formula	symmetry	system	method	remark	⁹¹Zr isotropic hyperfine coupling constant [MHz]
monoclinic zirconium oxide	P2_1/c	V_O, charge -1, spin 1/2, on the O site with 4 Zr at a mean 2.21 Å, about C1 symmetry, nucleus: Zr with 6 O at 2.07 to 2.26 Å, 3.43 Å from the atom with the most spin	r2SCAN on HSE06 geometries	hardly checked against measurements for such a metal; much of the isotropic part may be the PAW potential's error; the isotropic part is numerically unsure by about 3 MHz; the orbital term is left out, and may be large; the isotropic part lacks core polarization; in a test radical the isotropic part was over 25% off the all-electron value	-19.2